Calculated properties

Within r²SCAN, spinel cobalt(II) orthosilicate is found to have an average DOS within approximately ±0.4 eV of the Fermi level of 0.575 states/eV per atom, a degree of spin polarisation around E_F of -99.95 % and a maximum local spin moment of 2.682 Bohr magnetons. Measurements on Co2SiO4 (orthorhombic, Pnma) find an ordered moment of 3.3 μB (for Co, 4.2 K). LiFeAs (space group P4/nmm) was studied in PBE, where its average DOS within approximately ±0.4 eV of the Fermi level equals 0.623 states/eV per atom and its maximum local spin moment equals 0.376 Bohr magnetons. A neutral vacant Nb site in ordered Ta₀.₆Nb₀.₄C (space group C2/m, no. 12) (30 atoms/cell) was studied in r²SCAN, where its average DOS within approximately ±0.4 eV of the Fermi level equals 0.254 states/eV per atom. Within PBEsol, a neutral vacant Sb site (5-fold site) in AgTa₂Sb₃ (space group P-4m2, no. 115) (24 atoms/cell) is found to have an average DOS within approximately ±0.4 eV of the Fermi level of 0.595 states/eV per atom. Within PBEsol, rock salt silver(I) fluoride (space group Fm-3m, no. 225) (remark: doubtful) is found to have an average DOS within approximately ±0.4 eV of the Fermi level of 0.182 states/eV per atom. Within r²SCAN, Pb substituting for Hf in HfTiN (space group Cmmm) (12.5% Pb) is found to have an average DOS within approximately ±0.4 eV of the Fermi level of 0.482 states/eV per atom. Within revPBE, a substitutional Se impurity at the As site (next to 3 Al and 1 Ga) in Ga₄Al₃BN₄As₄ (space group P3m1, no. 156) (site fraction 1/8) is found to have an average DOS within approximately ±0.4 eV of the Fermi level of 0.098 states/eV per atom. Within r²SCAN, a neutral vacant S site in Pt₂SSeTe₂ (space group Pm, no. 6) (24 atoms/cell) is found to have an average DOS within approximately ±0.4 eV of the Fermi level of 0.337 states/eV per atom. Within WC, ordered Zr₀.₄Ti₀.₆N (space group I4/mmm, no. 139) is found to have an average DOS within approximately ±0.4 eV of the Fermi level of 0.404 states/eV per atom. Within optB88-vdW, TiTaAl₄ (space group Amm2, no. 38) is found to have an average DOS within approximately ±0.4 eV of the Fermi level of 0.434 states/eV per atom. K2PbP3 (space group R-3m) was studied in LDA (remark: doubtful), where its average DOS within approximately ±0.4 eV of the Fermi level equals 0.332 states/eV per atom. Within r²SCAN, a neutral Cd-on-Sc antisite in ScCd₃ (space group P6₃/mmc, no. 194) (24 atoms/cell) is found to have an average DOS within approximately ±0.4 eV of the Fermi level of 0.507 states/eV per atom.